Computed values

HISS run on Ba1 O6 Se2 Sr1 (R-3, #148) finished: average volume per atom = 17.8 Å³ per atom
SevenNet-l3i5 (machine-learned potential) run on Fe2 Mn1 Si1 (Fm-3m, #225) finished: lowest optical phonon frequency at Γ (imaginary shown as negative) = 158.3 cm-1